Simulation summary

Ga2CoRu (space group Fm-3m), Ru_Ga (q = 0) defect, 32-atom host supercell
functional: DFT (PBEsol)
density of states N(E) averaged over approximately E_F ± 0.4 eV: 0.570 states/eV per atom
spin polarisation near the Fermi level: -8.96 %
total magnetization of the cell: 2.287 μ_B
maximum local spin moment: 1.276 μ_B

Cu3P (space group P63cm)
functional: HISS
density of states N(E) averaged over approximately E_F ± 0.4 eV: 0.061 states/eV per atom

Ga3PdPt4Sr2 (space group P-4m2), Zn_Ga defect (8-fold site), on 1 of 12 sublattice sites
functional: HSE06 hybrid DFT
density of states N(E) averaged over approximately E_F ± 0.4 eV: 0.318 states/eV per atom

VAg2BaSe2S2 (space group C2)
functional: DFT (PBEsol)
density of states N(E) averaged over approximately E_F ± 0.4 eV: 0.337 states/eV per atom
spin polarisation near the Fermi level: 88.60 %
maximum local spin moment: 1.010 μ_B
mixing enthalpy with respect to I222 BaAg2VS4 and I222 BaAg2VSe4: 4.444 meV/atom

Al6Fe (space group Cmcm), Si_Al defect (site 1 of 3), on 1 of 24 sublattice sites
functional: r2SCAN-L
density of states N(E) averaged over approximately E_F ± 0.4 eV: 0.329 states/eV per atom

Al8Pd4Sr (space group C2/m), Pt_Pd defect, on 1 of 8 sublattice sites
functional: DFT (PBEsol)
density of states N(E) averaged over approximately E_F ± 0.4 eV: 0.292 states/eV per atom

Bi3AuCa4 (space group P4/mmm)
functional: optB86b-vdW
density of states N(E) averaged over approximately E_F ± 0.4 eV: 0.339 states/eV per atom

NiZr4S8 (space group C2/m), v_S (q = 0) defect (site 3 of 3), 26-atom host supercell
functional: r2SCAN meta-GGA
density of states N(E) averaged over approximately E_F ± 0.4 eV: 0.402 states/eV per atom

Y2HfZrN4 (space group P2/m), neutral Hf-on-Zr antisite, 64-atom cell
functional: DFT (PBEsol)
remark: doubtful
density of states N(E) averaged over approximately E_F ± 0.4 eV: 0.262 states/eV per atom

Ti3V3C5N (space group P4/mmm), P substituting for C (site 3 of 3), 1 in 20
functional: r2SCAN+D3(BJ)-ATM
remark: doubtful: the cells may be in different spin or electronic states, so their differences needn't come from the stated change
density of states N(E) averaged over approximately E_F ± 0.4 eV: 0.426 states/eV per atom
spin polarisation near the Fermi level: 14.47 %
total magnetization of the cell: 2.892 μ_B
maximum local spin moment: 1.241 μ_B

PdCoSi (space group P4/nmm), Si_Pd (q = 0) defect, 24-atom host supercell
functional: DFT (PBEsol)
density of states N(E) averaged over approximately E_F ± 0.4 eV: 0.664 states/eV per atom

In4Pd4Mg5 (space group P-1), v_Pd (q = 0) defect, 26-atom host supercell
functional: HSE06 hybrid DFT
density of states N(E) averaged over approximately E_F ± 0.4 eV: 0.240 states/eV per atom

Al2Ni3Ru2Si3 (space group Amm2)
functional: vdW-DF3-opt2
density of states N(E) averaged over approximately E_F ± 0.4 eV: 0.323 states/eV per atom

Al4AgPd3Y2 (space group P-4m2)
functional: DFT (PBEsol)
remark: doubtful: it relaxed to a cell whose proportions differ from the given one's by over 8%
density of states N(E) averaged over approximately E_F ± 0.4 eV: 0.603 states/eV per atom

PtSTe (space group C2/m), neutral S-on-Te antisite, 36-atom cell
functional: HSE12
density of states N(E) averaged over approximately E_F ± 0.4 eV: 0.115 states/eV per atom

Zr5Si4 (space group P63/mcm)
functional: HSE06 hybrid DFT
density of states N(E) averaged over approximately E_F ± 0.4 eV: 0.383 states/eV per atom